Simulation summary

## CdHgZn₂S₄ (space group P1, no. 1)
GGA-PBEsol results
heat of formation: -0.59 eV atom⁻¹

## Pb₃HgZnS₅ (space group R3m, no. 160)
LDA results
remark: doubtful: it includes the strain energy of another functional's geometry
heat of formation: -0.46 eV atom⁻¹

## Ge₇C (space group Pm, no. 6)
HSE results
remark: doubtful: it includes the strain energy of another functional's geometry
heat of formation: 0.32 eV atom⁻¹

## La3Fe2Ge4 (space group C2/m)
MACE-MPA-0 (machine-learned potential) results
heat of formation: -0.61 eV atom⁻¹

## NbSn₂ (space group P6₄22, no. 181)
GGA-PBEsol results
heat of formation: -0.19 eV atom⁻¹

## MnFe3Ni8 (space group Fmmm)
GGA-PBEsol results
heat of formation: -0.04 eV atom⁻¹

## ScNi2TaO6 (space group R3)
r²SCAN results
heat of formation: -2.52 eV atom⁻¹

## Zr₆InBi (space group Pm3̄, no. 200)
PET-MAD-S 1.6 (machine-learned potential) results
heat of formation: -0.33 eV atom⁻¹

## WPt₄Cu₃ (space group I4/mmm, no. 139)
vdW-DF3-opt1 results
remark: doubtful: it includes the strain energy of another functional's geometry
heat of formation: -0.18 eV atom⁻¹

## SrPdMnGe₂ (space group I4̄m2, no. 119)
LDA results
heat of formation: -0.49 eV atom⁻¹

## VSn2PtS8 (space group P-3m1), spins ferromagnetic
vdW-DF results
remark: doubtful: it includes the strain energy of another functional's geometry
heat of formation: -0.62 eV atom⁻¹

## Ag₂In₅ (space group C2/m, no. 12)
PET-OMat-S (machine-learned potential) results
heat of formation: 0.01 eV atom⁻¹

## YSc₅SiSe₃S₂ (space group Cm, no. 8)
TM results
remark: doubtful: it includes the strain energy of another functional's geometry
heat of formation: -1.70 eV atom⁻¹

## TaSnS₄ (space group P6̄m2, no. 187)
rev-vdW-DF2 results
heat of formation: -0.67 eV atom⁻¹

## MgZn₃W₄O₁₆ (space group C2, no. 5)
GGA-PBEsol results
heat of formation: -2.13 eV atom⁻¹

## ordered CaS₀.₅Se₀.₅ (space group I4̄2d, no. 122)
AM05 results
heat of formation: -1.86 eV atom⁻¹